Calculated properties

[rev-vdW-DF2] OH adsorbed on W(110)-(2×1)-O with 0.5 ML O in threefold hollows, 0.88 intact molecules per nm²: shortest bond from adsorbate O to surface W = 2.11 angstrom